CoGe (0 0 1) surface in Pnma, 6.0 Å thin film by optB86b-vdW => DOS within ~0.2 eV of EF 0.694 states/eV per atom
In3NiMg3Ge2 (10-10) surface in P-62m, 6.3 Å thin film by PBEsol => DOS within ~0.2 eV of EF 0.479 states/eV per atom
NbTaC2 in P4/nmm by HSE06 => DOS within ~0.2 eV of EF 0.274 states/eV per atom
Au2Ag3 in Fdd2, (010) surface, 10.5 Å film by PBEsol (remark: doubtful: a label or description may not fit the structure that was computed) => DOS within ~0.2 eV of EF 0.306 states/eV per atom
NiFeSe4 (0 0 1) surface in P2_1/c, 11.5 Å thin film by BEEF-vdW => DOS within ~0.2 eV of EF 0.521 states/eV per atom, spin polarization ratio near the Fermi energy 6.77 %, largest local magnetic moment (spin contribution) 0.599 μ_B
CrNb2Ta2N5 (1 1 0) surface in I4mm, 4.3 Å thin film by r²SCAN+rVV10 (remark: not the ground state) => DOS within ~0.2 eV of EF 0.468 states/eV per atom, spin polarization ratio near the Fermi energy 8.45 %, largest local magnetic moment (spin contribution) 2.877 μ_B
ZrAuInTe3, (010) film, roughly 8 angstroms thick, using the ordered phase's crystallographic axes by r2SCAN => DOS within ~0.2 eV of EF 0.117 states/eV per atom
rocksalt PuSb (0 0 1) surface, 6.1 Å thin film by mTASK => DOS within ~0.2 eV of EF 0.765 states/eV per atom, spin polarization ratio near the Fermi energy 86.64 %, largest local magnetic moment (spin contribution) 5.207 μ_B